First-principles data

Formula & Symmetry & System & Method & Remark & Result & expt. \\
\hline
W2Mn3Co & R-3m & - & WC & doubtful: it includes the strain energy of another functional's geometry & ΔH$_f$ -0.11 eV per atom & - \\
Ge1 Hf1 Ti1 & P4/nmm & on the lattice of HfTiSi & HSE06 & - & calculated bandgap energy 0.00 eV & - \\
Fe2 Pb1 & P$\bar{3}$m1 & - & PBEsol & - & magnetization M 1.52 μB per atom & - \\
Ni2B & I4/mcm & +1% uniaxial strain along [001], other dimensions held & r2SCAN & - & density of states within about 0.2 eV of the Fermi energy 0.581 states/eV per atom; ΔE vs. the undeformed cell 1.040 meV per atom; tension-positive uniaxial stress 3.835 GPa & - \\
Fe1 Se1 Te1 & P2/m & - & r2SCAN & - & average volume per atom 19.0 Å^3/atom & - \\
Ge4 Ni3 Pt3 & Cm & at 2.5 GPa & BLYP & - & density of states within about 0.2 eV of the Fermi energy 0.427 states/eV per atom & - \\
Cd1 Mo1 O6 Te1 & P$\bar{4}$2$_1$m & +1% uniaxial strain along [110] & PBE0 & - & calculated bandgap energy 5.04 eV & unstrained Cd1 Mo1 O6 Te1 (tetragonal, P-421m): band gap 3.59 eV \\
Mo1 Nb2 S8 Ta1 & Pmm2 & - & rev-vdW-DF2 & - & density of states within about 0.4 eV of the Fermi energy 0.592 states/eV per atom & - \\
Ge1 Si3 Ta3 Zr1 & Pm & - & PET-OMat-S (machine-learned potential) & - & ΔH$_f$ -0.45 eV per atom & - \\
Mg4ZnS5 & R3m & -0.75% uniaxial strain along [11-20] & SevenNet-l3i5 (machine-learned potential) & - & ΔE vs. the undeformed cell 0.239 meV per atom; tension-positive uniaxial stress -0.455 GPa & - \\
CsTlTcFCl5 & P42mc & - & LDA & doubtful: it includes the strain energy of another functional's geometry & ΔH$_f$ -1.55 eV per atom & - \\
Cu1 Mo2 Ti1 & P4mm & - & r2SCAN & - & cell length a 3.181 Å; c lattice constant 5.866 Å; theoretical density 8.483 g/cm^3; mean nearest-neighbour distance 2.645 Å & - \\
Be1 Hg5 Se5 Te1 & Pmm2 & - & r2SCAN & - & average volume per atom 28.3 Å^3/atom & - \\
Br5 Cl1 Hf1 Rb2 & I4mm & - & HSE06 & - & calculated direct band gap 4.429 eV & - \\
Ga1 In7 Se5 Te3 & P3m1 & -1.5% biaxial strain in the (0001) plane & rev-vdW-DF2 & - & ΔE vs. the undeformed cell 3.032 meV per atom; mean in-plane stress (negative in compression) -1.008 GPa & - \\
C1 Mo1 N1 Ti1 & R3m & at 6 GPa & LDA & - & average volume per atom 9.5 Å^3/atom & - \\
KTlCdSnS4 & I222 & - & PBEsol & - & ΔH$_f$ -0.65 eV per atom & - \\
Pb5Zn2Se2Te5 & R3m & - & MACE-MPA-0 (machine-learned potential) & - & average volume per atom 31.9 Å^3/atom & - \\
Fr8 P3 Pd4 Sb1 & Imm2 & - & PBEsol & - & ΔH$_f$ -0.28 eV per atom & - \\
Hg1 Mg1 Se6 Te4 Zn8 & C2 & - & r2SCANh & - & calculated direct band gap 1.756 eV & - \\
TeAsBr & P21/m & - & PET-OMat-S+D3(BJ) (machine-learned potential) & without LO-TO splitting & top zone-centre optical mode 225 1/cm & - \\
C$_{28}$H$_{16}$N$_2$ & C2/c & at 1.5 GPa & rVV10 & - & calculated bandgap energy 1.38 eV & - \\
MgAl10O16 & R3m & +0.8% uniaxial strain along [1-100] & GW (G₀W₀@r2SCAN) & - & calculated bandgap energy 7.55 eV & - \\
Al1 Ge3 Ni4 Y2 & P$\bar{4}$m2 & -3% uniaxial strain along [100] & PBEsol & - & average volume per atom 15.3 Å^3/atom & - \\
brookite TiO$_2$ & Pbca & - & HSE06 & - & calculated bandgap energy 3.80 eV & band gap 3.2 eV (brookite) \\
FeNi7B4 & Cmm2 & +4.5% shear strain between [001] and [010] & LDA (VWN) & - & density of states within about 0.4 eV of the Fermi energy 0.713 states/eV per atom; degree of spin polarisation around E$_F$ -9.26 %; max. atomic spin moment m$_s$ 1.406 μB & - \\
As3 Cu1 O8 & C2/m & - & r2SCAN & - & cell length a 8.058 Å; cell length b 5.282 Å; c lattice constant 7.385 Å; theoretical density 4.441 g/cm^3; mean nearest-neighbour distance 1.721 Å; cell angle beta (conventional cell) 97.83 deg & - \\
Br1 Cd1 Cl2 Rb1 & P4/mmm & on the lattice of CsCdCl2Br & GW (G₀W₀@HSE06) & - & calculated bandgap energy 3.72 eV & - \\
As1 Cl1 Te1 & P3m1 & - & PBEsol+D3(BJ) & - & Voigt–Reuss–Hill shear modulus 25.13 GPa; Young's modulus E in the Hill approximation 62.90 GPa; C$_{11}$ 92.98 GPa; C$_{12}$ 22.76 GPa; C$_{13}$ 25.81 GPa & - \\
ordered Mg$_3$Ga$_{0.5}$Al$_{0.5}$ & P4/mmm & - & PBEsol & - & average volume per atom 20.3 Å^3/atom & - \\
Cr3 Rh13 & Amm2 & at 16 GPa & WC & doubtful & max. atomic spin moment m$_s$ 1.119 μB & - \\
B1 Mn1 & Cmcm & -1.6% biaxial strain in the (010) plane & vdW-DF2 & - & density of states within about 0.2 eV of the Fermi energy 0.811 states/eV per atom; average electron speed at the Fermi level 2.273 10⁵ m/s; degree of spin polarisation around E$_F$ 32.59 %; max. atomic spin moment m$_s$ 1.476 μB & - \\